Simulation summary

According to r2SCAN+rVV10, C12H10N4 in P21/c, No. 14 has an occupation n_2p per C atom of 2.7, a C 2p-band center vs. VBM (occupied states) of -4.80 eV, an occupation n_1s per H atom of 0.7, a H 1s-band center vs. VBM (occupied states) of -5.72 eV, an occupation n_2p per N atom of 3.4 and a N 2p-band center vs. VBM (occupied states) of -3.36 eV.

At the r2SCAN+rVV10 level, La6SiBi2Te3 in C2/m, No. 12 shows an occupation n_5d per La atom of 2.0, an occupation n_4f per La atom of 0.2, a La 4f-band center vs. EF (occupied states) of -1.93 eV, an occupation n_3p per Si atom of 3.1, a Si 3p-band center vs. EF (occupied states) of -1.39 eV and an occupation n_6s per Bi atom of 1.5.

At the r2SCAN+rVV10 level, BaSrPbCl6 in P-31c shows an occupation n_5p per Ba atom of 6.0, a Ba 5p-band center vs. VBM (occupied states) of -10.93 eV, an occupation n_6s per Pb atom of 2.0, a Pb 6s-band center vs. VBM (occupied states) of -5.50 eV, an occupation n_6p per Pb atom of 1.2 and an occupation n_3p per Cl atom of 5.7.

At the r2SCAN+U level, Ce2RbBr7 in Cmmm, No. 65 shows an occupation n_4p per Rb atom of 6.0, a Rb 4p-band center vs. VBM (occupied states) of -10.71 eV, an occupation n_5d per Ce atom of 1.6, an occupation n_4f per Ce atom of 1.2, a Ce 4f-band center vs. VBM (occupied states) of -0.17 eV and an occupation n_4p per Br atom of 5.4.

At the r2SCAN+U level, CsK2Fe3P4O14Cl in P-1, No. 2 shows an occupation n_5p per Cs atom of 6.0, a Cs 5p-band center vs. VBM (occupied states) of -8.00 eV, an occupation n_3p per K atom of 6.0, a K 3p-band center vs. VBM (occupied states) of -12.51 eV, an occupation n_3d per Fe atom of 6.2 and a Fe 3d-band center vs. VBM (occupied states) of -3.40 eV.

According to r2SCAN+rVV10, MnKAs in P4/nmm, No. 129 has an occupation n_4p per As atom of 4.6 and an As 4p-band center vs. VBM (occupied states) of -2.28 eV.

At the r²SCAN level, Ag4Mg2Sr in I4/mmm, No. 139 shows an occupation n_4d per Ag atom of 9.9 and an Ag 4d-band center vs. EF (occupied states) of -5.07 eV.

At the r²SCAN level, Pt4Sr2Ge3As in P-4m2, No. 115 shows an occupation n_4s per As atom of 1.7, an As 4s-band center vs. EF (occupied states) of -11.64 eV, an occupation n_4p per As atom of 3.7 and an As 4p-band center vs. EF (occupied states) of -4.16 eV.

At the r²SCAN level, EuBi2S4 in Pnma shows an occupation n_5d per Eu atom of 1.4, an occupation n_4f per Eu atom of 6.9, a Eu 4f-band center vs. VBM (occupied states) of -0.11 eV, an occupation n_6s per Bi atom of 1.9, a Bi 6s-band center vs. VBM (occupied states) of -11.46 eV and an occupation n_6p per Bi atom of 2.1.

At the r²SCAN level, Sn7NiY3 in Amm2, No. 38 shows an occupation n_4d per Y atom of 2.2, an Y 4d-band center vs. EF (occupied states) of -2.44 eV, an occupation n_3d per Ni atom of 9.0, a Ni 3d-band center vs. EF (occupied states) of -2.36 eV, an occupation n_5s per Sn atom of 1.4 and a Sn 5s-band center vs. EF (occupied states) of -7.47 eV.

At the r²SCAN level, Pd2HfSc in P4/mmm, No. 123 shows an occupation n_3d per Sc atom of 1.7, a Sc 3d-band center vs. EF (occupied states) of -2.54 eV, an occupation n_5d per Hf atom of 2.9, a Hf 5d-band center vs. EF (occupied states) of -2.71 eV, an occupation n_4d per Pd atom of 9.2 and a Pd 4d-band center vs. EF (occupied states) of -3.91 eV.

At the r²SCAN level, ordered Mo2In0.5Al0.5C in P-6m2, No. 187 shows an occupation n_3p per Al atom of 2.1, an Al 3p-band center vs. EF (occupied states) of -3.62 eV, an occupation n_2p per C atom of 3.1 and a C 2p-band center vs. EF (occupied states) of -5.73 eV.

At the r²SCAN level, Sc2Se3 in Immm, No. 71 shows an occupation n_3d per Sc atom of 1.6, an occupation n_4p per Se atom of 4.7 and a Se 4p-band center vs. VBM (occupied states) of -2.39 eV.

According to r²SCAN, Sn3PtPd4Ba2 in P-4m2, No. 115 has an occupation n_5p per Ba atom of 6.0, a Ba 5p-band center vs. EF (occupied states) of -13.31 eV, an occupation n_4d per Pd atom of 9.4, a Pd 4d-band center vs. EF (occupied states) of -3.04 eV, an occupation n_5d per Pt atom of 9.3 and a Pt 5d-band center vs. EF (occupied states) of -2.27 eV.

At the r2SCAN+rVV10 level, C7H10OS4Si in P-1, No. 2 shows an occupation n_2p per O atom of 4.5, an O 2p-band center vs. VBM (occupied states) of -4.24 eV, an occupation n_3p per S atom of 3.9 and a S 3p-band center vs. VBM (occupied states) of -3.24 eV.

At the r2SCAN+rVV10 level, C12H16Cu3N16O2 in C2/m, No. 12 shows an occupation n_3d per Cu atom of 9.5, a Cu 3d-band center vs. VBM (occupied states) of -1.62 eV, an occupation n_2p per C atom of 2.5, a C 2p-band center vs. VBM (occupied states) of -6.31 eV, an occupation n_2p per O atom of 4.3 and an O 2p-band center vs. VBM (occupied states) of -4.92 eV.

At the r²SCAN level, MgIn12Ga7 in R-3 shows an occupation n_5s per In atom of 1.2, an In 5s-band center vs. EF (occupied states) of -4.90 eV, an occupation n_5p per In atom of 1.8, an In 5p-band center vs. EF (occupied states) of -3.56 eV, an occupation n_4s per Ga atom of 1.2 and a Ga 4s-band center vs. EF (occupied states) of -5.77 eV.

According to r²SCAN, La2PH3 in P-3m1, No. 164 has an occupation n_5d per La atom of 1.9, an occupation n_4f per La atom of 0.2, a La 4f-band center vs. VBM (occupied states) of -1.21 eV, an occupation n_3p per P atom of 3.9, a P 3p-band center vs. VBM (occupied states) of -0.90 eV and an occupation n_1s per H atom of 1.2.

According to r²SCAN, Al4Au4La3 in Immm, No. 71 has an occupation n_3p per Al atom of 2.3 and an Al 3p-band center vs. EF (occupied states) of -2.62 eV.

According to r²SCAN, MgCrIr4Ga2 in P4/mmm has an occupation n_4p per Ga atom of 2.5 and a Ga 4p-band center vs. EF (occupied states) of -4.87 eV.

At the r2SCAN+U level, WUO5 in P2221, No. 17 shows an occupation n_6d per U atom of 1.5, a U 6d-band center vs. VBM (occupied states) of -5.41 eV, an occupation n_5f per U atom of 2.5, a U 5f-band center vs. VBM (occupied states) of -2.80 eV, an occupation n_5d per W atom of 3.3 and a W 5d-band center vs. VBM (occupied states) of -5.31 eV.

According to r²SCAN, PtRhSr4 in C2/c, No. 15 has an occupation n_4d per Rh atom of 9.0, a Rh 4d-band center vs. EF (occupied states) of -1.60 eV, an occupation n_5d per Pt atom of 9.6 and a Pt 5d-band center vs. EF (occupied states) of -2.74 eV.

According to r²SCAN, Ba7RhB6O18 in R-3, No. 148 has an occupation n_5p per Ba atom of 5.9, a Ba 5p-band center vs. VBM (occupied states) of -10.73 eV, an occupation n_4d per Rh atom of 7.0, a Rh 4d-band center vs. VBM (occupied states) of -2.80 eV, an occupation n_2p per B atom of 1.1 and a B 2p-band center vs. VBM (occupied states) of -4.19 eV.

According to r2SCAN+rVV10, RhBa4I2Cl in P2/m, No. 10 has an occupation n_5p per Ba atom of 6.0, a Ba 5p-band center vs. EF (occupied states) of -14.71 eV, an occupation n_4d per Rh atom of 9.0, a Rh 4d-band center vs. EF (occupied states) of -2.14 eV, an occupation n_5p per I atom of 5.7 and an I 5p-band center vs. EF (occupied states) of -5.23 eV.